Calculated properties

r2SCAN+D3(BJ) predicts that C10H20MgO12 in P-1 (P = 0.5 GPa) (remark: without LO-TO splitting) has a top zone-centre optical mode of 3608 cm-1. PET-OMAD-S+D3(BJ) (machine-learned potential) predicts that Hf2SnSSe5 in P3m1 (remark: without LO-TO splitting) has a top zone-centre optical mode of 294 cm-1. HSE predicts that CaIr2In7 in I4/mmm (remark: without LO-TO splitting) has a top zone-centre optical mode of 212 cm-1. GGA-PBEsol predicts that Ca2Mo2NO5 in P4/mmm (remark: without LO-TO splitting) has a top zone-centre optical mode of 781 cm-1. HSE06+D3(BJ) predicts that C18H18Br2N2O2 in P-1 (remark: without LO-TO splitting) has a top zone-centre optical mode of 3479 cm-1. MACE-MPA-0 (machine-learned potential) gives CoNi2Cu2 in P-3m1 (remark: without LO-TO splitting) a top zone-centre optical mode of 259 cm-1. PET-MAD-S 1.6 (machine-learned potential) gives Nb2VSiGe5 in C2 (remark: without LO-TO splitting) a top zone-centre optical mode of 357 cm-1. r²SCAN gives La2Rh4FeAs3 in P-4m2 (remark: without LO-TO splitting) a top zone-centre optical mode of 253 cm-1.